Simulation summary

Al19VTe10S20 (space group P1) | r2SCAN+rVV10 (remark: the magnetic order is undecided) | magnetic moment: 0.04 μB per atom
Na₂La₂AlV₂O₁₀ (space group I4/mmm) | r²SCAN | magnetic moment: 0.00 μB per atom